Si(100)-(2×1):F with one F per dimer atom, etch step (*Si)SnF3 + *Si-F → *Si + *Si + SnF4(g) (SnF4 leaving, with a neighbour's F; once the site has reacted with 2 F2; Sn in place of the reacting Si atom), 1.18 nm² surface cell / HSE06-D3(BJ)//r2SCAN+rVV10 (remark: its k-points omit Γ, so the gap may be too wide; may include the relief of strain in an etched pit) / theoretical thin-slab E_gap incl. surface states after reaction and desorption of any volatile product: 1.33 eV / top of the slab's occupied states relative to vacuum at the end of the step, with any evolved gas removed: -7.04 eV / E_LUMO − E_vac of the slab (after the step, any gaseous product desorbed): -5.71 eV
α-cristobalite SiO2(101) with 4.9 single silanols per nm², reaction O-SiH2I* + H → O-SiH2* + HI (ligand's removal by a hydrogen atom; following O-H* + SiH2I2 → O-SiH2I* + HI; the grafted Si is bonded to one O of the surface), 1.63 nm² cell / HSE06-D3(BJ)//r2SCAN+rVV10 / theoretical initial band gap E_g of the thin slab with its surface states: 6.28 eV / highest occupied level of the slab relative to the vacuum level before the reaction: -7.59 eV / lowest unoccupied energy level of the starting slab with respect to vacuum: -1.31 eV / theoretical E_gap (thin slab, incl. surface states, after reaction, any gas product removed): 3.08 eV / top of the slab's occupied states referenced to vacuum after the step once any gaseous product has left: -5.81 eV / vacuum-referenced LUMO level of the slab after the step and desorption of any gaseous product: -2.74 eV
bare β-Si3N4(0001), etch step COF2(g) → COF (on 1 N and 1 Si) + F (on 1 Si) (COF2 breaking its C-F bond), 1.50 nm² cell / HSE06-D3(BJ)//r2SCAN+rVV10 (remark: the surface is metastable, as it has a lower form) / theoretical energy gap E_g of the thin slab with its surface states prior to the reaction: 3.77 eV / highest occupied level of the slab relative to the vacuum level before reaction: -6.76 eV / pre-reaction lowest unoccupied energy level of the slab with respect to vacuum: -2.99 eV / theoretical gap between the highest occupied and lowest unoccupied levels of the thin slab with adsorbed products, including surface states: 3.66 eV